First-principles data

MgLaCuAsP [Cm, #8] / PET-MAD-S 1.6 (machine-learned potential) / transverse elastic wave velocity in the polycrystal: 2.847 km/s / θ$_D$ from the mean sound velocity: 338.6 K
CoIrSb$_2$P$_2$ [Pc, #7] / PET-OMat-S+D3(BJ) (machine-learned potential) / transverse elastic wave velocity in the polycrystal: 3.149 km/s / θ$_D$ from the mean sound velocity: 403.0 K
YLuCu$_4$O$_8$ [I$\bar{4}$, #82] / MACE-MPA-0 (machine-learned potential) / transverse elastic wave velocity in the polycrystal: 2.853 km/s / θ$_D$ from the mean sound velocity: 429.1 K
Pt2I3Br2Cl [P1] / PET-OMat-S+D3(BJ) (machine-learned potential) / transverse elastic wave velocity in the polycrystal: 1.235 km/s / θ$_D$ from the mean sound velocity: 132.6 K
Ca4Mg4Si3Ge [I4mm] / SevenNet-0 (machine-learned potential) / transverse elastic wave velocity in the polycrystal: 2.906 km/s / θ$_D$ from the mean sound velocity: 338.9 K
Ba3SrNi2O8 [Amm2] / PET-OMat-S (machine-learned potential) / transverse elastic wave velocity in the polycrystal: 2.632 km/s / θ$_D$ from the mean sound velocity: 354.3 K
Fe$_4$Co$_3$NiPt$_4$ [Imm2, #44] / MACE-MPA-0 (machine-learned potential) / transverse elastic wave velocity in the polycrystal: 2.727 km/s / θ$_D$ from the mean sound velocity: 384.9 K
LaY2Ag6Al6 [Fmmm] / PET-OMat-S (machine-learned potential) / transverse elastic wave velocity in the polycrystal: 1.626 km/s / θ$_D$ from the mean sound velocity: 199.5 K
VZnHgGa [Pmmm, #47] / PBEsol / transverse elastic wave velocity in the polycrystal: 2.389 km/s / θ$_D$ from the mean sound velocity: 319.6 K
Na$_2$Sb$_2$Se$_3$S [Pm, #6] / PET-OMat-S (machine-learned potential) / transverse elastic wave velocity in the polycrystal: 2.055 km/s / θ$_D$ from the mean sound velocity: 230.2 K
TaNb$_3$Mn$_2$In$_2$ [I4/mmm, #139] / MACE-MPA-0 (machine-learned potential) / transverse elastic wave velocity in the polycrystal: 1.832 km/s / θ$_D$ from the mean sound velocity: 238.1 K
Mg$_4$Ga$_2$BiSbN$_8$ [Pm, #6] / PBEsol / transverse elastic wave velocity in the polycrystal: 3.378 km/s / θ$_D$ from the mean sound velocity: 474.4 K